r2SCAN predicts that ScNi2Al5 (Immm) has an absorptive part of the interband relative permittivity at 3 eV of 15 and an absorptive part of the interband relative permittivity at 5 eV of 7.7.
r2SCAN predicts that Ti2Ga3Al3 (Pmmm) has an absorptive part of the interband relative permittivity at 3 eV of 17 and an absorptive part of the interband relative permittivity at 5 eV of 18.
r2SCAN predicts that Ba2MgCu3As4 (P-4m2) has an absorptive part of the interband relative permittivity at 3 eV of 14 and an absorptive part of the interband relative permittivity at 5 eV of 8.8.
r2SCAN gives AgScTe2O8 (Cmmm) an absorptive part of the interband relative permittivity at 0.5 eV of 0.66, an absorptive part of the interband relative permittivity at 0.75 eV of 0.81, an absorptive part of the interband relative permittivity at 1 eV of 2.2, an absorptive part of the interband relative permittivity at 1.25 eV of 3.4, an absorptive part of the interband relative permittivity at 1.5 eV of 3.1 and an absorptive part of the interband relative permittivity at 2 eV of 2.2.
r2SCAN gives Ca2NiSn6 (Amm2) an absorptive part of the interband relative permittivity at 3 eV of 12 and an absorptive part of the interband relative permittivity at 5 eV of 6.1.
r2SCAN gives Y2NiZnC (P4/mmm) an absorptive part of the interband relative permittivity at 0.5 eV of 83, an absorptive part of the interband relative permittivity at 0.75 eV of 31, an absorptive part of the interband relative permittivity at 1 eV of 14, an absorptive part of the interband relative permittivity at 1.25 eV of 11, an absorptive part of the interband relative permittivity at 1.5 eV of 12 and an absorptive part of the interband relative permittivity at 2 eV of 15.
r2SCAN predicts that La4ZnAl3 (R-3m) has an absorptive part of the interband relative permittivity at 3 eV of 9.5 and an absorptive part of the interband relative permittivity at 5 eV of 4.7.
r2SCAN gives KRh2As2 (I4/mmm) an absorptive part of the interband relative permittivity at 3 eV of 9.8 and an absorptive part of the interband relative permittivity at 5 eV of 4.9.